Computed values

Task: estimate the PBEsol on HSE06 geometries result for substitutional La on the Zr site next to substitutional La on the Zr site (La_Zr–La_Zr) in ordered Hf0.5Zr0.5O2 in Pc (polar orthorhombic phase, Hf and Zr in alternate (001) planes, charge -1, spin 1/2, about C1 symmetry, nucleus: O with 1 O at 2.06 Å, 1 Hf at 2.08 Å, 1 Zr at 2.12 Å and 1 La at 2.30 Å, with the most spin) (remark: this charge is never the stable one).
Answer: isotropic ¹⁷O hyperfine coupling a -39.4 MHz, axial ¹⁷O hyperfine coupling b (A∥ = a + 2b) -69.8 MHz, quadrupole coupling eQVzz/h of ¹⁷O -6.60 MHz and net spin on the atom (in its Voronoi cell) 0.434 electrons

Q: What does DD-PBE0 on HSE06 geometries give for substitutional Y on the Zr site next to substitutional Ta on the Zr site (Y_Zr–Ta_Zr) in monoclinic ZrO2 (charge +1, spin 1/2, about C1 symmetry, nucleus: O with 1 Ta at 1.91 Å, 1 Zr at 2.22 Å and 1 Y at 2.23 Å, 2.86 Å from the atom with the most spin)?
A: The isotropic ¹⁷O hyperfine coupling a is -5.00 MHz, the axial ¹⁷O hyperfine coupling b (A∥ = a + 2b) is -5.08 MHz, the quadrupole coupling eQVzz/h of ¹⁷O is 0.87 MHz and the net spin on the atom (in its Voronoi cell) is 0.028 electrons.

Q: What does r2SCAN on HSE06 geometries give for substitutional Y on the Al site next to substitutional F on the O site (Y_Al–F_O) in sapphire (Al2O3) (charge 0, spin 1/2, about C1 symmetry, nucleus: O with 4 Al at 1.87 to 2.07 Å, 2.97 Å from the atom with the most spin) (remark: this charge is never the stable one; in a test radical the isotropic part was over 25% off the all-electron value)?
A: The isotropic ¹⁷O hyperfine coupling a is -68.0 MHz and the axial ¹⁷O hyperfine coupling b (A∥ = a + 2b) is -4.59 MHz.

Task: estimate the r2SCAN on HSE06 geometries result for Sr on Hf's site in HfO2 in Pca21 (charge -1, spin 1/2, about C1 symmetry, nucleus: O with 1 O at 2.07 Å and 4 Hf at 2.18 to 2.32 Å, 2.07 Å from the atom with the most spin) (remark: this charge is never the stable one; the electron may be partly the host's own; in a test radical the isotropic part was over 25% off the all-electron value).
Answer: isotropic ¹⁷O hyperfine coupling a -88.1 MHz and axial ¹⁷O hyperfine coupling b (A∥ = a + 2b) -57.9 MHz

Task: estimate the DD-PBE0 on HSE06 geometries result for substitutional Re on the Si site (Re_Si) in alpha-quartz SiO2 (charge 0, spin 1/2, about C2 symmetry, nucleus: O with 1 Si at 1.63 Å and 1 Re at 1.86 Å, 1.86 Å from the atom with the most spin, mean of 2 alike).
Answer: isotropic ¹⁷O hyperfine coupling a -0.72 MHz, axial ¹⁷O hyperfine coupling b (A∥ = a + 2b) -8.94 MHz, quadrupole coupling eQVzz/h of ¹⁷O -3.95 MHz and net spin on the atom (in its Voronoi cell) 0.051 electrons

Q: What does r2SCAN on HSE06 geometries give for substitutional Mg on the Ga site next to substitutional Fe on the Ga site (Mg_Ga–Fe_Ga) in β-Ga2O3 (charge 0, spin 2, on the Ga site with 6 O at a mean 2.00 Å and the Ga site with 6 O at a mean 2.00 Å, about C1 symmetry, nucleus: O with 2 Ga at 1.87 to 1.99 Å and 1 Fe at 1.89 Å, 1.89 Å from the atom with the most spin) (remark: in a test radical the isotropic part was over 25% off the all-electron value)?
A: The isotropic ¹⁷O hyperfine coupling a is -10.7 MHz and the axial ¹⁷O hyperfine coupling b (A∥ = a + 2b) is -2.54 MHz.

Task: estimate the r2SCAN on HSE06 geometries result for a vacancy of Si in HfSiO4 in I41/amd (charge +2, spin 2, about Cs symmetry, nucleus: O with 1 O at 1.32 Å and 1 Hf at 2.27 Å, 6.44 Å from the atom with the most spin) (remark: a lower, rearranged state exists; the state is in doubt; in a test radical the isotropic part was over 25% off the all-electron value).
Answer: isotropic ¹⁷O hyperfine coupling a -18.8 MHz and axial ¹⁷O hyperfine coupling b (A∥ = a + 2b) -23.4 MHz